First-principles data

Compound	Space group	Functional	Result
ZrCuAl2	P4/mmm	r²SCAN	resistivity × MFP, worst axis 16.6 ×10⁻¹⁶ Ω m²
ScMgZr	P4/nmm	r²SCAN	resistivity × MFP, worst axis 38.2 ×10⁻¹⁶ Ω m²
Ca2Pd3Sb2	C2/m	r²SCAN	resistivity × MFP, worst axis 42.4 ×10⁻¹⁶ Ω m²
Y2AlGe3	Pnma	r²SCAN	resistivity × MFP, worst axis 56.4 ×10⁻¹⁶ Ω m²
Ca4Ga2Al	R-3m	r²SCAN	resistivity × MFP, worst axis 36.8 ×10⁻¹⁶ Ω m²
Y5GeSi2	I4/mcm	r²SCAN	resistivity × MFP, worst axis 40.7 ×10⁻¹⁶ Ω m²; current spin polarization 14 %
Au12Zn6In	R-3	r²SCAN	resistivity × MFP, worst axis 13.6 ×10⁻¹⁶ Ω m²
RaGa2	P6/mmm	r²SCAN	resistivity × MFP, worst axis 40.3 ×10⁻¹⁶ Ω m²
Sr4MgIn	P4/mmm	r²SCAN	resistivity × MFP, worst axis 64.3 ×10⁻¹⁶ Ω m²; current spin polarization 9 %
vanadium aluminum carbide (V2AlC)	R3m	r²SCAN	resistivity × MFP, worst axis 34.5 ×10⁻¹⁶ Ω m²
MgIr5Ga4	P4/mmm	r²SCAN	resistivity × MFP, worst axis 25.0 ×10⁻¹⁶ Ω m²
LaCuSi	I41md	r²SCAN	resistivity × MFP, worst axis 29.3 ×10⁻¹⁶ Ω m²
Cr2Pd8Si	Immm	r²SCAN	resistivity × MFP, worst axis 23.9 ×10⁻¹⁶ Ω m²
LuIrH3	Cmcm	r²SCAN	resistivity × MFP, worst axis 862 ×10⁻¹⁶ Ω m²
Rb3ZnSn4	Pmmn	r²SCAN	resistivity × MFP, worst axis 397 ×10⁻¹⁶ Ω m²
YPd2	Cmcm	r²SCAN	resistivity × MFP, worst axis 20.1 ×10⁻¹⁶ Ω m²
TiRuC	P-62m	r²SCAN	resistivity × MFP, worst axis 30.7 ×10⁻¹⁶ Ω m²; current spin polarization 18 %
YFe2C2	Fddd	r²SCAN	resistivity × MFP, worst axis 20.4 ×10⁻¹⁶ Ω m²
Hf6C2N3	P-31m	r²SCAN	resistivity × MFP, worst axis 29.1 ×10⁻¹⁶ Ω m²
Mo2IrB2	P4/mbm	r²SCAN	resistivity × MFP, worst axis 25.1 ×10⁻¹⁶ Ω m²
AgGaSn	Imm2	r²SCAN	resistivity × MFP, worst axis 17.8 ×10⁻¹⁶ Ω m²
CoGeRuO6	P-31c	r2SCAN+U	resistivity × MFP, worst axis 38.7 ×10⁻¹⁶ Ω m²; current spin polarization -100 %
Ni3Ir2B2	C2/m	r²SCAN	resistivity × MFP, worst axis 12.7 ×10⁻¹⁶ Ω m²
LaGd2Mg3Ir3	Amm2	r²SCAN	resistivity × MFP, worst axis 43.0 ×10⁻¹⁶ Ω m²
Ti2RhPd2	Cmcm	r²SCAN	resistivity × MFP, worst axis 32.2 ×10⁻¹⁶ Ω m²
La5In4Sn	P4/mmm	r²SCAN	resistivity × MFP, worst axis 39.9 ×10⁻¹⁶ Ω m²
Sr2Rh3ZnSn4	P-4m2	r²SCAN	resistivity × MFP, worst axis 27.6 ×10⁻¹⁶ Ω m²
CePdSn	P-62m	r²SCAN	resistivity × MFP, worst axis 71.3 ×10⁻¹⁶ Ω m²
V4WMo4	I4/mmm	r²SCAN	resistivity × MFP, worst axis 8.00 ×10⁻¹⁶ Ω m²
Ti4NiAl11	P4mm	r²SCAN	resistivity × MFP, worst axis 160 ×10⁻¹⁶ Ω m²
Ti4SnC2As	P-6m2	r²SCAN	resistivity × MFP, worst axis 90.7 ×10⁻¹⁶ Ω m²
SrCu3Ge	P4/nmm	r²SCAN	resistivity × MFP, worst axis 15.9 ×10⁻¹⁶ Ω m²